Calculated properties

rev-vdW-DF2 gives an ordered monolayer of the thiol C7H8S (R-SH → RS* + H*, R = benzyl, H* on a surface anion) on unfunctionalized AlN(10-10) (Γ = 4.32 molecules nm⁻², 2/cell) (remark: this kind of calculation missed its lab check; such changes were mostly too negative) a work function change upon coating (vacuum level shift, no band bending) of -0.33 eV.

BEEF-vdW on rev-vdW-DF2 geometries gives an ordered monolayer of the alkyne C14H26 (R-C≡CH → RCC* + ½ H2, R = dodecyl) on bare Ag(111) (4.63 molecules per nm², 1 per cell) (remark: this kind of calculation missed its lab check; such changes were mostly too negative) a ΔΦ of -1.41 eV.